* Cu1 F1 Sr1 Te1 (P4/nmm): DFT (r2SCAN) (remark: without LO-TO splitting) highest-frequency Γ mode without LO–TO splitting 271 cm^-1